Crystal & Space group & Functional & D(E_F) [per eV per atom] \\
\hline
Co2Ga9 & P21/c & r2SCAN meta-GGA & 0.23 \\
orthorhombic Zn2AuAg4 & Pbam, orthorhombic & r2SCAN meta-GGA & 0.28 \\
orthorhombic ReGdB4 & Pbam, orthorhombic & r2SCAN meta-GGA & 0.25 \\
cubic PtV3C & Pm-3m, cubic & r2SCAN meta-GGA & 0.57 \\
Sr4AgGa3 & Pmm2 & r2SCAN meta-GGA & 0.85 \\
orthorhombic FeMn2 & Cmcm, orthorhombic & r2SCAN meta-GGA & 0.65 \\
ScRhCuZn & I-4m2 & r2SCAN meta-GGA & 0.40 \\
hexagonal AlSc4N3 & P63/mmc, hexagonal & r2SCAN meta-GGA & 0.25 \\